Calculated properties

formula  space group  theory  T_C^MFA (total-energy mapping) [K]
V₂O₃F  Amm2, No. 38  r2SCAN+U fit to orders, mean field  320